First-principles data

BLYP run on (110)-oriented orthorhombic Sr₂IrGe surface (Amm2), 9.5 Å thick film (remark: doubtful: it includes the strain energy of another functional's geometry) finished: surface energy per unit area = 0.49 J/m2
EAM (force field) run on TiW6 (R-3), (11-20) surface, 17.6 Å film finished: surface energy per unit area = 3.08 J/m2
MACE-MPA-0 (machine-learned potential) run on (100)-oriented tetragonal Ba₄SbTe₂Br surface (I4/mmm), 13.8 Å thick film finished: surface energy per unit area = 0.24 J/m2
HSE06 run on LaYNi4Sn2 (P-6m2), (11-20) surface, 4.3 Å film (remark: doubtful: it includes the strain energy of another functional's geometry) finished: surface energy per unit area = 1.25 J/m2
r2SCAN+SOC run on (100)-oriented tetragonal BaMg₂AgSi surface (I4mm), 9.1 Å thick film finished: surface energy per unit area = 0.85 J/m2
HSE06 run on (112̄0)-oriented hexagonal Mn₄NiAuN₂ surface (P6̄m2), 5.6 Å thick film (remark: doubtful: it includes the strain energy of another functional's geometry) finished: surface energy per unit area = 1.26 J/m2
LDA run on MgZn2N2 (P-3m1), (11-20) surface, 6.6 Å film (remark: doubtful: it includes the strain energy of another functional's geometry) finished: surface energy per unit area = 1.47 J/m2
r2SCAN run on (100)-oriented tetragonal CoPtNi₂ surface (I4/mmm), 9.0 Å thick film (remark: doubtful: it includes the strain energy of another functional's geometry) finished: surface energy per unit area = 2.28 J/m2
r2SCAN run on (100)-oriented orthorhombic HfZrBi surface (Pnma), 11.2 Å thick film finished: surface energy per unit area = 1.73 J/m2
r2SCAN run on V4GaGe (P4/mmm), (110) surface, 8.9 Å film finished: surface energy per unit area = 1.78 J/m2
LDA run on (110)-oriented tetragonal BSi₂P surface (I4̄2d), 8.8 Å thick film (remark: doubtful: it includes the strain energy of another functional's geometry) finished: surface energy per unit area = 1.94 J/m2
SevenNet-0 (machine-learned potential) run on AuBiO2 (P21/m), (001) surface, 11.8 Å film finished: surface energy per unit area = 0.18 J/m2